[r2SCAN] Zn3WN4 (#121), O at the N position (ON), site fraction 1/16: unit-cell parameter a = 4.648 angstrom, c = 9.047 angstrom, average distance from the dopant site to its 4 nearest neighbors = 2.079 angstrom, volume change per atom = 0.696 %
[HSE06] Lu2Ge2O7 (C2/m), neutral Lu vacancy, 33-atom cell: computed largest energy gap near the Fermi level = 3.272 eV, computed energy of the lowest unoccupied state relative to the highest occupied state = 0.257 eV, total spin moment ms of the cell = 3 μB, largest atomic spin magnetic moment = 0.585 μB